First-principles data

When SnTiS3Te (space group P3m1) is calculated with DFT (LDA), the E_form is -0.78 eV atom⁻¹.

When Cu2SrGeSi (space group I4mm) is calculated with MS-PBEl (remark: doubtful: it includes the strain energy of another functional's geometry), the E_form is -0.33 eV atom⁻¹.

We ran DFT (LDA) on ordered Na0.5Li0.5CaSb0.25As0.25P0.5 (space group Pm) (remark: doubtful: it includes the strain energy of another functional's geometry) and found that its E_form is -0.89 eV atom⁻¹.

We ran MACE-MPA-0 (machine-learned potential) on ScIn2AuO6 (space group P-1) and found that its E_form is -1.78 eV atom⁻¹.

We ran PBEsol+D3(BJ) on BiIn (space group P4/nmm) (remark: doubtful: it relaxed to a cell whose proportions differ from the given one's by over 8%) and found that its E_form is -0.02 eV atom⁻¹.

We ran PET-OMat-S (machine-learned potential) on ordered Ba0.5Ca1.5SnBi (space group Fmmm) and found that its E_form is -0.60 eV atom⁻¹.

We ran DFT-r2SCAN on Hg3S2Se (space group R3m) and found that its E_form is -0.23 eV atom⁻¹.

We ran DFT (LDA) on ScSb3Se3Te3 (space group Pm) (remark: doubtful: it includes the strain energy of another functional's geometry) and found that its E_form is -0.47 eV atom⁻¹.

We ran r²SCAN+D3(BJ) on InGaSSe (space group Cm) and found that its E_form is -0.66 eV atom⁻¹.

We ran MACE-MPA-0 (machine-learned potential) on ZnAlGa2Fe8 (space group P-1) and found that its E_form is -0.12 eV atom⁻¹.

When Pt2CoMn5 (space group I4/mmm) is calculated with DFT-PBEsol (remark: doubtful), the E_form is -0.13 eV atom⁻¹.

When Fe5S4 (space group I4/m) is calculated with DFT-r2SCAN, the E_form is -0.39 eV atom⁻¹.